Computed values

crystal & system & functional & result \\
\hline
TiNi5 & (010) film, about 10 Å thick, with Au for the outermost Ni & WC & near-Fermi-level density of states (DOS, window half-width ≈ 0.2 eV) 0.613 states/eV per atom \\
double perovskite La2ZnIrO6 & (010) slab, 11.5 Å thick layer & vdW-DF-C09 & near-Fermi-level density of states (DOS, window half-width ≈ 0.2 eV) 0.471 states/eV per atom; spin polarization ratio near the Fermi energy -65.01 %; maximum spin magnetic moment on a single atom 0.570 Bohr magnetons \\